compound & symmetry & case & theory & remark & result \\
\hline
Li & Fm-3m & averaged over orientations, single crystal with fully diffuse surfaces & r²SCAN + a Boltzmann size-effect model & not checked against measurements & 295 K resistivity of a square nanowire, 5 nm × 5 nm cross-section 28.4 μΩ·cm; 295 K resistivity of a square nanowire, 10 nm × 10 nm cross-section 18.5 μΩ·cm; 295 K resistivity of a square nanowire, 20 nm × 20 nm cross-section 13.4 μΩ·cm; 295 K resistivity of a square nanowire, 50 nm × 50 nm cross-section 10.5 μΩ·cm \\
Σ3 (22$\bar{1}$)/(001)[1$\bar{1}$0] ATGB in CsCl-type RhAl & - & - & PBEsol + Landauer transport & the same calculation in r2SCAN missed its lab check on pure metals' clean boundaries & ASR (area-specific resistance) 3.68 fΩ m²; ⟨R⟩ for electrons impinging from the (22$\bar{1}$) grain 60.5 %; ⟨R⟩ for electrons impinging from the (001) grain 64.7 %; ballistic Landauer conductance per unit area 0.1699 ×10¹⁵ S/m² \\
methylated a-SiO$_{2}$ (SiOCH model) with 2.8 Si-CH$_{3}$ and 1.4 OH per nm² & - & methoxo(methyl)bis(methylcyclopentadienyl)hafnium adsorbed, supercell area of 1.45 nm² & transition-state theory on optB88-vdW//r²SCAN+rVV10 & not checked against measurements; one patch of a glass that a learned potential made; the slab may have a lower form & Arrhenius activation energy for molecular desorption (250 °C) 1.22 eV; log10 of the first-order rate constant for molecular desorption in s⁻¹ at 150 °C 5.9; log10 of the first-order rate constant for molecular desorption in s⁻¹ at 250 °C 8.7; log10 of the first-order rate constant for molecular desorption in s⁻¹ at 350 °C 10.5; log10 of the first-order rate constant for molecular desorption in s⁻¹ at 450 °C 11.9 \\
F-covered Si(001)-2×1 & - & reaction H2(g) + F* → H* + HF(g) (exchange with a surface group; the two bonds swap partners) at a surface Si atom, 2.36 nm² cell & transition-state theory on ωB97M-V//r²SCAN+rVV10 with a CCSD(T) cluster correction & not checked against measurements & log10 of the rate in s⁻¹ per unoccupied site for gas-phase reactant at 1 Torr crossing the barrier at 400 °C -12.8; log10 of the rate in s⁻¹ per unoccupied site for gas-phase reactant at 1 Torr crossing the barrier at 600 °C -8.9; log10 of the rate in s⁻¹ per unoccupied site for gas-phase reactant at 1 Torr crossing the barrier at 800 °C -6.5; log10 of the rate in s⁻¹ per unoccupied site for gas-phase reactant at 1 Torr crossing the barrier at 1000 °C -4.7 \\
N$_{2}$O(a) → NO(a) + N(a) on the Ir(111) facet & - & - & rev-vdW-DF2 & - & breaking N–N bond length in the transition state 1.82 angstrom; magnitude of the TS imaginary frequency with the slab atoms held fixed 343 cm-1; q$_{Bader}$(ads) at the TS -0.71 e; ΔZPE‡ (forward) -0.03 eV \\
a free-standing (010) film of 6 cation layers cut from polar orthorhombic (Pca21) Hf0.5Zr0.5O2 & - & polar axis c, Hf and Zr in alternate planes, with 2 HCl taken up on each face per 27 Å² cell & r²SCAN+rVV10 & not checked against measurements & film-center polar displacement along the bulk polar direction divided by the bulk polar displacement 109 %; abs. IP polar displacement, cations vs. anions, film center 0.313 angstrom; magnitude of the cation off-centring relative to the anions, perpendicular to the surface, at the centre of the film 0.000 angstrom \\
wz-AlN with a cation-site La concentration of 16.7% & - & (0001)-oriented film at 0% biaxial strain, single Al$_{40}$La$_{8}$N$_{48}$ special quasirandom structure & LDA & not checked against measurements & ε$_{11}$^S (static, ⊥ c) 11.71; static dielectric constant parallel to c at constant strain, ε$_{∥}$^S 13.69 \\
HfN & Fm-3m & Zn on N's site & optB86b-vdW on r²SCAN geometries & not checked against measurements & solution energy of Zn relative to bulk Zn and N$_{2}$ 6.88 eV \\
a-InGaZnO$_{4}$ cooled at a rate of 270 × 10¹² K/s & - & O atom (bonded to 1 In and 2 Ga at 1.85 to 2.11 Å), quenched, defect-free, sample ID 8 & HSE06 on r²SCAN geometries & such values missed their lab check; a learned potential made the glass & ¹⁷O quadrupolar coupling constant C_Q 5.52 MHz \\
hexagonal GaN & - & copper substituting for gallium, charge 0, spin 1, about Cs symmetry, nucleus: Ga with 4 N at 1.94 to 1.95 Å, 3.23 Å from the atom with the most spin, mean of 2 alike & PBEsol on HSE06 geometries & - & nuclear quadrupole coupling constant (NQCC) of gallium-69 -3.69 MHz; site spin magnetisation (Voronoi-cell integration) 0.002 electrons \\
N dangling bond (backed by two Al and one Ga) near the interface of Si$_{3}$N$_{4}$ on the polar faces of Al$_{0.25}$Ga$_{0.75}$N & - & 0.8 Å into the Al0.25Ga0.75N from interface 2, the N face, (000-1), of Al0.25Ga0.75N against Si3N4, total charge 0, reaction: N• + H2 → N-H + H & RPBE & one path at one site in one model; the released atom ends up bonded, not free; the start is hardly a minimum; the H2 is bound to the site; not checked against measurements & initial-state energy on the reaction path, measured from the bare neutral dangling bond and isolated H$_{2}$ 0.78 eV \\
HfO$_{2}$ film on the Ga-terminated GaAs(001) substrate & - & O atom (bonded to 4 Hf at 2.07 to 2.27 Å; 6.0 Å into the amorphous HfO2 from the interface) in a stack & HSE06 & one small model of the interface & oxygen partial atomic charge (IAO scheme, ground state) -0.74 e \\
MoOBr$_{2}$* dissociation to MoBr$_{2}$* + O* over the hexagonal MoSi$_{2}$(10$\bar{1}$1) surface with Si termination & - & - & harmonic transition-state theory on RPBE//rev-vdW-DF2 & - & log10(k$_{f}$/s⁻¹) at 200 °C 3.2; log10(k$_{f}$/s⁻¹) at 300 °C 4.9; log10(k$_{f}$/s⁻¹) at 400 °C 6.1; log10 of the reverse rate constant in s⁻¹ at 300 °C, per site at unit coverages 5.2 \\
W(OH)Cl$_{4}$(ads) → WCl$_{4}$(ads) + OH(ads) on Si-terminated t-WSi$_{2}$(112) & - & - & r²SCAN+rVV10//rev-vdW-DF2 & the same calculation in rev-vdW-DF2 missed its lab check; the surface itself rearranges; a reactant or product has no intact minimum & E$_{a}$ from the adsorbed reactant 0.48 eV \\
amorphous In-Ga-Zn-O (In:Ga:Zn = 2:1:1) & - & O atom (neighbours Zn at 1.90 Å (which has 4 O), Zn at 1.96 Å (4 O), Zn at 1.97 Å (3 O), In at 2.19 Å (6 O); H at 2.14 Å; 2.02 Å from the defect) at an O vacancy holding one H (charge -1; as H on metal; the missing O was bonded to 1 Ga and 2 Zn; nearest metals Zn at 1.6 Å, Ga at 1.6 Å, Zn at 2.2 Å, Zn at 2.6 Å and In at 3.3 Å) & HSE06 ΔSCF on r²SCAN geometries & not checked against measurements; a learned potential made the glass; the structure isn't a minimum in HSE06; it may ionize in a larger cell; metals trap two of the electrons, and in HSE06 such forms are almost never as stable as charge +1; without the cell's charged background, about 0.2 eV higher per unit of positive charge & O 1s binding energy relative to the average for oxygen in the defect-free film -0.57 eV \\
amorphous In-Ga-Zn-O (In:Ga:Zn = 3:1:1) & - & Zn atom (bonded to 4 O; 2.66 Å from the defect) at interstitial H (charge -1; as a hydroxyl; nearest metals In at 2.5 Å, Zn at 2.7 Å, In at 2.7 Å, In at 2.8 Å and Zn at 3.1 Å) & LAK on r²SCAN geometries & such values missed their lab check; a learned potential made the glass; it may ionize in a larger cell; metals trap two of the electrons, and in HSE06 such forms are almost never as stable as charge +1 & zinc-67 quadrupolar coupling C_Q 22.1 MHz \\
bare RuAl (110) substrate & - & Cl atom (in ClGa; bonded to Ga) of reacted GaCl3 (split into ClGa (on Ru) and 2 × Cl (on Al and Ru)), adsorbed at an areal density of 1.00/nm² & r²SCAN+rVV10 & other products may be lower & Cl-Ga bond distance 2.13 angstrom; height relative to the topmost heavy atom of the surface before adsorption 4.1 angstrom \\
gaseous VCl3(OiPr) & - & - & PBE0-D3(BJ) & - & dipole moment 3.64 D; HOMO eigenvalue -7.52 eV; calculated HOMO–LUMO gap 3.64 eV; ZPE 269.2 kJ/mol; S°(298 K) 460 J/(mol K); calculated harmonic wavenumber of the strongest IR absorption band 996 cm-1 \\
the aqueous oxidation of the Si-Si bond of SiH2(OH)-SiH2F (a cluster model of silicon) by H2O2 & - & 3 further explicit waters, etchant at 1 mol/L, multistep oxidation & r²SCAN-D4/SMD//B3LYP-D4 & this method missed its lab check & Gibbs free energy barrier at 25 °C (largest rise from the reactants or any preceding minimum) 23.8 kJ/mol; log10 of the per-bond transition state theory rate in s⁻¹ at 25 °C in 1 M etchant 8.6 \\
Ge-substituted Hf$_{0.5}$Zr$_{0.5}$O$_{2}$ with the tetragonal P42/nmc structure and an Ge cation fraction of 25% & - & zero stress, one Hf$_{12}$Zr$_{12}$Ge$_{8}$O$_{64}$ special quasirandom structure (SQS) & PBEsol & not checked against measurements; the tetragonal cell is distorted, and is tetragonal only on average; the cell is held, and may deform if free & average high-frequency dielectric constant ε$_{∞}$ 5.14 \\
AlN(0001), with NH2 on three in four of the top Al atoms and NH3 on the rest & - & reaction N-H* + Ru(EtCp)2 → N-Ru(EtCp)* + EtCpH (Ru(EtCp)2 = bis(ethylcyclopentadienyl)ruthenium), 1.00 nm² cell, gas at 10 Pa & transition-state theory on rev-vdW-DF2//r²SCAN+rVV10 & this method missed its lab check on sticking probabilities; a lower path may exist; the polar slab has an unscreened field & base-10 logarithm of the reverse rate coefficient in s⁻¹ at 250 °C 12.5; log10 of the reaction probability per impingement at T = 250 °C -30.8 \\
gaseous TiCpBr3 & - & - & PBE0-D3(BJ) & - & shortest Ti–C bond distance between the central atom and a ligand 2.334 angstrom; r$_{max}$(Ti–C), central atom to ligand 2.347 angstrom; Ti-Br internuclear separation (center-ligand) 2.367 angstrom; IAO partial charge of the central Ti atom 1.10 e; QTAIM atomic charge q(Ti) at the central atom 1.88 e \\
the aqueous cleavage of the Si-Ge bond of Si(OSiH3)(GeH3)2-GeH3 (a cluster model of SiGe under its native oxide) by F⁻ & - & 3 further explicit waters, etchant at 1 mol/L, associative path & ωB97M-V/SMD//B3LYP-D4 & this method missed its lab check; ωB97M-V's barriers for Ge and SiGe are far above those from measured etch rates & electronic part (gas phase) of the Gibbs activation barrier at 25 °C -78.5 kJ/mol; continuum solvation contribution to ΔG‡ at 25 °C 73.0 kJ/mol; ΔZPVE term in ΔG‡ (25 °C) 8.2 kJ/mol; thermal enthalpy correction to ΔG‡ (excluding ZPE) at 25 °C -2.3 kJ/mol; contribution of the entropy of activation to ΔG‡ at 25 °C (−TΔS‡) 64.1 kJ/mol \\
reaction Mo(PhEt)* → Mo* + PhEt* on Mo(321) & - & PhEt: ethylbenzene & harmonic transition-state theory on RPBE//rev-vdW-DF2 & the barrier may be too low, as DFT didn't follow the whole path & log10(k$_{f}$/s⁻¹) at 200 °C 4.8; log10(k$_{f}$/s⁻¹) at 300 °C 6.3; log10(k$_{f}$/s⁻¹) at 400 °C 7.4; log10 of the reverse rate constant in s⁻¹ at 300 °C, per site at unit coverages 5.7 \\